the reaction Ru(PF2)2(PF3)* → Ru(PF2)2* + PF3* on Ru(0001); harmonic transition-state theory on RPBE//rev-vdW-DF2 (remark: a ligand is bound by another atom than usual); log10 kf(200 °C) in s⁻¹: 8.3; log10 kf(300 °C) in s⁻¹: 9.2; log10 kf(400 °C) in s⁻¹: 9.7
the reaction SiH3Br* → SiH2Br* + H* on Mo(111); harmonic transition-state theory on optB88-vdW//rev-vdW-DF2 (remark: the same calculation in rev-vdW-DF2 missed its lab check on barriers; it probably has a faster way to split); log10 kf(200 °C) in s⁻¹: 12.9; log10 kf(300 °C) in s⁻¹: 12.9; log10 kf(400 °C) in s⁻¹: 12.9; log10 of the reverse rate constant in s⁻¹ at 300 °C, per site at unit coverages: 6.9; common logarithm of the reaction probability per molecule striking the surface from the gas at 300 °C: 0.0
Ir(CH2CHCH2)(CH2CCH2)(a) → Ir(CH2CHCH2)(a) + CH2CCH2(a) on the iridium (111) surface; harmonic transition-state theory on rev-vdW-DF2 (remark: this method missed its lab check on barriers); log10 kf(200 °C) in s⁻¹: 9.9; log10 kf(300 °C) in s⁻¹: 10.6; log10 kf(400 °C) in s⁻¹: 11.0; log10 of the reverse rate constant in s⁻¹ at 300 °C, per site at unit coverages: 10.0
the reaction RhCl(PF3)* → Rh(PF3)* + Cl* on Rh(111); harmonic transition-state theory on rev-vdW-DF2 (remark: this method missed its lab check on barriers); log10 kf(200 °C) in s⁻¹: 8.7; log10 kf(300 °C) in s⁻¹: 9.4; log10 kf(400 °C) in s⁻¹: 9.9; log10 of the reverse rate constant in s⁻¹ at 300 °C, per site at unit coverages: 11.6
splitting of adsorbed SiBrCl2 into adsorbed SiCl2 and one bromine adatom on the silicon-terminated (10-11) plane of hexagonal MoSi2; harmonic transition-state theory on optB88-vdW//rev-vdW-DF2 (remark: the same calculation in rev-vdW-DF2 missed its lab check on barriers; the surface itself rearranges); log10 kf(200 °C) in s⁻¹: 11.4; log10 kf(300 °C) in s⁻¹: 11.7; log10 kf(400 °C) in s⁻¹: 11.9; log10 of the reverse rate constant in s⁻¹ at 300 °C, per site at unit coverages: 4.0
the reaction ScHCl2* + H* → ScCl2* + H2* on Al/Sc-terminated Al3Sc(111); harmonic transition-state theory on RPBE//rev-vdW-DF2 (remark: the saddle is only one stage's, and another may be higher; DFT didn't follow the whole path); log10 of the site-normalized forward rate constant in s⁻¹ at unit coverages, 200 °C: 4.4; log10 of the site-normalized forward rate constant in s⁻¹ at unit coverages, 300 °C: 6.0; log10 of the site-normalized forward rate constant in s⁻¹ at unit coverages, 400 °C: 7.1; log10 of the reverse rate constant in s⁻¹ at 300 °C, per site at unit coverages: 8.7